DFT results

Within PBEsol on HSE06 bands + SOC, Sc2GaN3 (space group Immm) (-1.2% biaxial strain in the (001) plane) is found to have a 300 K electron mobility averaged over x, y and z of 293.2 cm² V⁻¹ s⁻¹, an average in-plane electron mobility at room temperature (strain plane) of 221.2 cm² V⁻¹ s⁻¹, an out-of-plane electron mobility at room temperature under in-plane strain of 437.3 cm² V⁻¹ s⁻¹, a one-third of the trace of the hole mobility tensor at room temperature of 181.0 cm² V⁻¹ s⁻¹, an average μh in the strain plane at room temperature of 209.3 cm² V⁻¹ s⁻¹ and a component of the hole mobility tensor normal to the strained plane at room temperature of 124.5 cm² V⁻¹ s⁻¹.
Within PBEsol on HSE06 bands + SOC, SiP (space group P-3m1) (+1% (0001) biaxial strain) is found to have a 300 K electron mobility averaged over x, y and z of 164.8 cm² V⁻¹ s⁻¹, an average in-plane electron mobility at room temperature (strain plane) of 159.6 cm² V⁻¹ s⁻¹, an out-of-plane electron mobility at room temperature under in-plane strain of 175.1 cm² V⁻¹ s⁻¹, a one-third of the trace of the hole mobility tensor at room temperature of 326.0 cm² V⁻¹ s⁻¹, an average μh in the strain plane at room temperature of 151.8 cm² V⁻¹ s⁻¹ and a component of the hole mobility tensor normal to the strained plane at room temperature of 674.5 cm² V⁻¹ s⁻¹.
LiScC (space group F-43m) (+1% uniaxial strain along [111]) was studied in PBEsol on HSE06 bands + SOC, where its 300 K electron mobility averaged over x, y and z equals 259.2 cm² V⁻¹ s⁻¹, its longitudinal electron mobility (parallel to stress, 300 K) equals 262.4 cm² V⁻¹ s⁻¹, its μn (⊥ stress, avg., 300 K) equals 257.6 cm² V⁻¹ s⁻¹, its one-third of the trace of the hole mobility tensor at room temperature equals 58.72 cm² V⁻¹ s⁻¹, its hole mobility parallel to the applied stress at room temperature equals 27.98 cm² V⁻¹ s⁻¹ and its average μh normal to the stress axis at room temperature equals 74.08 cm² V⁻¹ s⁻¹.
Within PBEsol on HSE06 bands + SOC, LiMgBN2 (space group I-4m2) is found to have a 300 K electron mobility averaged over x, y and z of 152.3 cm² V⁻¹ s⁻¹, a 300 K electron mobility parallel to the basal plane of 165.5 cm² V⁻¹ s⁻¹ and a μe,∥c (300 K) of 125.9 cm² V⁻¹ s⁻¹.
BaSn2N2 (space group R-3m) was studied in PBEsol on HSE06 bands + SOC, where its 300 K electron mobility averaged over x, y and z equals 136.1 cm² V⁻¹ s⁻¹, its 300 K electron mobility parallel to the basal plane equals 148.4 cm² V⁻¹ s⁻¹, its μe,∥c (300 K) equals 111.5 cm² V⁻¹ s⁻¹, its one-third of the trace of the hole mobility tensor at room temperature equals 206.1 cm² V⁻¹ s⁻¹, its hole mobility perpendicular to the c axis at room temperature equals 206.0 cm² V⁻¹ s⁻¹ and its μh along c at room temperature equals 206.3 cm² V⁻¹ s⁻¹.
MgZnO2 (space group R-3m) was studied in PBEsol on HSE06 bands + SOC, where its 300 K electron mobility averaged over x, y and z equals 229.3 cm² V⁻¹ s⁻¹, its 300 K electron mobility parallel to the basal plane equals 217.2 cm² V⁻¹ s⁻¹ and its μe,∥c (300 K) equals 253.5 cm² V⁻¹ s⁻¹.
Within PBEsol on HSE06 bands + SOC, MgZn2N2 (space group P-3m1) (-1% (0001) biaxial strain) is found to have a 300 K electron mobility averaged over x, y and z of 751.0 cm² V⁻¹ s⁻¹, an average in-plane electron mobility at room temperature (strain plane) of 711.0 cm² V⁻¹ s⁻¹ and an out-of-plane electron mobility at room temperature under in-plane strain of 831.1 cm² V⁻¹ s⁻¹.
HfAuGa (space group F-43m) was studied in PBEsol on HSE06 bands + SOC, where its 300 K electron mobility averaged over x, y and z equals 328.4 cm² V⁻¹ s⁻¹, its average in-plane electron mobility at room temperature (strain plane) equals 328.4 cm² V⁻¹ s⁻¹, its out-of-plane electron mobility at room temperature under in-plane strain equals 328.4 cm² V⁻¹ s⁻¹, its one-third of the trace of the hole mobility tensor at room temperature equals 78.88 cm² V⁻¹ s⁻¹, its average μh in the strain plane at room temperature equals 78.88 cm² V⁻¹ s⁻¹ and its component of the hole mobility tensor normal to the strained plane at room temperature equals 78.88 cm² V⁻¹ s⁻¹.